First-principles data

[r2SCAN] monoclinic Al₄Ga₂AsSb₅ (C2), neutral aluminum-site vacancy (next to 4 Sb), 36-atom cell: mean outward relaxation of the nearest neighbours around the defect = -0.219 Å, largest atomic shift in the host crystal = 0.293 Å
[r2SCAN] tetragonal CuNb₂Ti (P4mm), neutral titanium-on-niobium antisite (next to 4 Cu, 8 Nb and 2 Ti), 32-atom cell: N(E) within ~0.4 eV of EF = 1.002 states/eV per atom
[PET-OMat-S (machine-learned potential)] Co2Pt4Ni3 (C2/m): G_Hill = 88.94 GPa, VRH Young's modulus = 231.4 GPa, highest zone-center phonon frequency of the computed cell = 233.8 1/cm, ν_VRH = 0.301, aggregate compressional wave velocity VP = 4.543 km s⁻¹, transverse wave speed cT in a polycrystalline solid = 2.426 km s⁻¹
[SCAN+rVV10] orthorhombic ordered Ge₀.₅Si₀.₅O₂ (Pmmm), neutral oxygen-site vacancy (next to 3 Si), 48-atom cell, from the pure elements (remark: doubtful: it includes the strain energy of another functional's geometry): ΔEf = 7.09 eV
[PBEsol] cubic Ni₂Ti₄O (Fd3̄m), manganese replacing titanium (16-fold site), 1 in 16: lattice parameter a = 11.16 Å, average of the 2 shortest interatomic distances from the doping site = 2.210 Å, ΔV/V (per-atom volumes) = -0.532 %
[SOGGA11-X] double perovskite La₂MgGeO₆, gadolinium replacing lanthanum, 1 in 6: net spin magnetisation per cell = 7 Bohr magnetons, highest spin magnetic moment among all atomic sites = 6.892 Bohr magnetons
[HSE06] KPbF2Br (Cmcm): average volume per atom = 23.4 A^3/atom
[PBEsol] monoclinic ordered Zn₀.₂Cd₀.₈Se₀.₄S₀.₆ (C2): conduction-band effective mass = 0.09 mₑ
[HSE06] tetragonal W₂BiAgO₈ (I4̄), neutral interstitial lithium atom, 24-atom cell, from the pure elements (remark: doubtful: it includes the strain energy of another functional's geometry): ΔEf = -0.30 eV
[HSE06] monoclinic K₅H₃F₂ (C2/m), (110)-oriented surface, 14.6 Å film: CBM depth below vacuum = 0.76 eV
[PBEsol] trigonal ZnCd₅Se₅Te (P3), chlorine replacing selenium (site 2 of 3), 1 in 15: calculated widest band gap in the vicinity of the Fermi level = 0.554 eV, calculated highest occupied to lowest unoccupied eigenvalue gap = 0.000 eV
[PBEsol] tetragonal ZnAgSc₄ (P4/mmm), (101)-oriented surface, 9.4 Å film: vacuum work function = 3.13 eV
[PBEsol] monoclinic ordered In₀.₅Al₀.₅P₀.₆₂₅Sb₀.₃₇₅ (Pm), sulfur replacing phosphorus (site 4 of 5), 1 in 10: calculated highest occupied to lowest unoccupied eigenvalue gap = 0.000 eV
[HISS] Cd5S2Te3 (Imm2): calculated energy gap = 1.51 eV
[LDA] orthorhombic RhIr₂ (Immm), (001)-oriented surface, 4.0 Å film: calculated energy gap = 0.00 eV
[r2SCAN] cubic IrAsTe (P2₁3), neutral iridium-on-arsenic antisite, 48-atom cell, from the pure elements: ΔEf = 2.81 eV
[r2SCAN] BeZn2STe2 (P63mc): conduction-band effective mass = 0.20 mₑ
[BEEF-vdW] La2Ir4GeSi3 (P-4m2): N(E) within ~0.4 eV of EF = 0.529 states/eV per atom
[r2SCAN] Ti2Pt2Pd (P4/mbm), neutral H interstitial, 30-atom cell: largest atomic shift in the host crystal = 0.131 Å
[PBEsol] triclinic MoNb₂TaAs₄ (P1): aggregate compressional wave velocity VP = 5.844 km s⁻¹, transverse wave speed cT in a polycrystalline solid = 3.287 km s⁻¹, Debye temperature ΘD from the average sound velocity = 425.4 K
[PBEsol] cubic Cr₂₃C₆ (Fm3̄m), rhenium replacing chromium (12-fold site), 1 in 23: energy of substitution = 0.61 eV
[LDA] VS (P-6m2), (11-20) surface, 9.3 Å film (remark: doubtful: it includes the strain energy of another functional's geometry): surface energy per unit area = 1.92 J/m^2
[optB88-vdW] tetragonal AlNi₂Nb (P4/mmm), (110)-oriented surface, 5.9 Å film: vacuum work function = 4.21 eV
[HSE06] YSc2ZrSb2 (I4mm), (100) surface, 6.2 Å film (remark: doubtful: it includes the strain energy of another functional's geometry): surface energy per unit area = 1.19 J/m^2